DFT results

Task: estimate the DFT-r2SCAN result for V(Pb)^{0} in Rb2CdPb (#63) (32 atoms per supercell).
Answer: average outward displacement of the defect's nearest neighbors -0.136 angstrom and maximum host-atom displacement 0.210 angstrom

Q: What does MS-B86bl give for Bi substituting for Sn in Pd2Sn (Pnma) (1 in 8) (remark: doubtful: it includes the strain energy of another functional's geometry)?
A: The substitution energy is 1.30 eV.

Q: What does DFT-HSE06 give for V(Pd)^{0} (4-fold site) in Y2Pd3CuGa4 (#115) (30 atoms per supercell)?
A: The electronic density of states near the Fermi level (within about 0.4 eV) is 0.410 states/eV per atom.

Q: What does SG4 give for Sc4SbTe3S (#8) (remark: doubtful: it includes the strain energy of another functional's geometry)?
A: The Sc4SbTe4–Sc4SbS4 mixing energy (C2/m endmembers as reference) is 14.28 meV/atom.

Q: What does DFT-r2SCAN give for Ti11PbAl4O2 (Pm) (close pair)?
A: The closest separation of the Pb atom pair is 3.009 angstrom.

Q: What does BEEF-vdW give for Co(Cu) in AuCu3 (#194) (1 of 18 replaced) (remark: doubtful)?
A: The electronic density of states near the Fermi level (within about 0.4 eV) is 0.418 states/eV per atom and the M_tot per cell is 1.201 μ_B.

Q: What does DFT-r2SCAN give for V(Rh)^{0} in Zr6RhSn (#200) (32 atoms per supercell)?
A: The average outward displacement of the defect's nearest neighbors is 0.104 angstrom and the maximum host-atom displacement is 0.112 angstrom.

Task: estimate the r2SCAN+SOC result for a neutral C interstitial in Sr2MgIn7 (P-4m2) (30-atom cell).
Answer: electronic density of states near the Fermi level (within about 0.4 eV) 0.302 states/eV per atom

Task: estimate the r2SCAN+D3(BJ) result for Au(Sc) (site 2 of 3) in monoclinic Sc2O3 (1 of 12 replaced).
Answer: substitution energy 9.92 eV

Q: What does DFT-r2SCAN give for a neutral N vacancy (site 4 of 6) in GaAl5N6 (P3m1) (48-atom cell)?
A: The average outward displacement of the defect's nearest neighbors is -0.033 angstrom and the maximum host-atom displacement is 0.069 angstrom.

Task: estimate the OFR2 result for the (100) facet of RbAgGaF6 (#5) (11.5 Å thick film) (remark: doubtful: it includes the strain energy of another functional's geometry).
Answer: surface energy σ 0.28 J m⁻²

Q: What does DFT-HSE06 give for BaScCuSe3 (#11)?
A: The calculated VBM–CBM gap is 1.34 eV.

Q: What does DFT-PBEsol give for V(Hf)^{0} in AgInHfS4 (#74) (vs. pure elements, 56 atoms/cell)?
A: The defect formation enthalpy ΔHf is 8.35 eV.

Task: estimate the N12 result for a (0001) film of Zr2CuZn6 (about 11 Å thick (on the ordered crystal's own axes)).
Answer: work function 4.13 eV

Q: What does DFT-PBEsol give for AgCuGa2Te3Se (#1)?
A: The transverse acoustic velocity vT in polycrystalline form is 1.933 km/s and the Debye temperature from elastic constants is 215.3 K.

Task: estimate the N12 result for RuWO5 (Pmma).
Answer: electronic density of states near the Fermi level (within about 0.4 eV) 0.270 states/eV per atom

Q: What does DFT-HSE06 give for Ta3Cr (#123)?
A: The cell volume per atom is 16.5 Å³/atom.

Task: estimate the DFT-HSE06 result for the (010) surface of MgCdZnTe3 (Cm) (6.7 Å film).
Answer: calculated VBM–CBM gap 2.69 eV

Q: What does DFT-HSE06 give for the (100) facet of Au9Sn (#12) (4.7 Å thick film)?
A: The work function is 5.29 eV.

Q: What does DFT-PBEsol give for Au(Ag) in Ti2AgAl3 (#12) (1 of 6 replaced)?
A: The substitution energy is -0.82 eV.

Task: estimate the HSE06+D3(BJ) result for As(Se) (site 1 of 5) in Hf4TaSe10 (#164) (1 of 40 replaced) (remark: doubtful: it includes the strain energy of another functional's geometry).
Answer: substitution energy 2.33 eV

Q: What does DFT-HSE06 give for Sn substituting for Ga (site 4 of 7) in Ga7AlP2Sb6 (Cm) (1 in 21) (remark: doubtful)?
A: The M_tot per cell is 0.000 μ_B and the highest spin moment of any atom is 0.000 μ_B.

Task: estimate the DFT-PBEsol result for a neutral O vacancy (site 1 of 3) in Gd2Si2O7 (C2/m) (33-atom cell).
Answer: M_tot per cell 42 μ_B and highest spin moment of any atom 6.862 μ_B

Q: What does HSE06+D3 give for ordered Sc2Se1.5Te1.25S0.25 (#6)?
A: The Sc4Se3Te3–Sc4Se3S3 mixing energy (R-3m endmembers as reference) is 3.312 meV/atom.

Q: What does DFT-PBEsol give for Zr12Ag2ZnGa (Fm-3)?
A: The ΔEf is -0.16 eV atom⁻¹.

Q: What does MS1 give for B(Ir)^{0} in HfIr3B4 (#176) (32 atoms per supercell)?
A: The electronic density of states near the Fermi level (within about 0.4 eV) is 0.224 states/eV per atom.

Q: What does DFT-r2SCAN give for the (010) facet of SrPtIn (#62) (4.5 Å thick film)?
A: The work function is 2.22 eV.

Task: estimate the DD-RSH-CAM result for Ga(Zn) (site 1 of 2) in MgBeZn2Te4 (#156) (1 of 8 replaced).
Answer: calculated gap between the highest occupied and lowest unoccupied levels 0.000 eV

Q: What does rev-vdW-DF2 give for La4ZnAl2 (#166) (remark: doubtful: it includes the strain energy of another functional's geometry)?
A: The ΔEf is -0.25 eV atom⁻¹.

Q: What does HSEsol give for V(Si)^{0} (next to 8 Nb and 2 Si) in Nb6Si5 (#15) (44 atoms per supercell)?
A: The electronic density of states near the Fermi level (within about 0.4 eV) is 0.417 states/eV per atom.

Task: estimate the r2SCAN+D3(BJ)-ATM result for the (010) facet of ordered K0.6Na0.4I (#71) (10.3 Å thick film).
Answer: electron affinity 1.34 eV

Task: estimate the MACE-MPA-0 (machine-learned potential) result for K(Sr) (site 2 of 2) in BaSr2Cu (#160) (1 of 14 replaced).
Answer: substitution energy 0.75 eV